Calculated properties

At the HSE06-D3(BJ) on r²SCAN+rVV10 geometries level, one He atom on free-standing monolayer 1H-MoS2 with a hole of one ring (three Mo and three S columns) (at the bottom of the physisorption potential well) shows a size of the largest atomic moment that opposes the main one (in its PAW sphere) of 0.41 μB, a size of the largest atomic moment (in its PAW sphere) of 0.64 μB and a theoretical gap between the filled and empty levels at Γ (in a periodic sheet of 72 atoms) of 0.87 eV.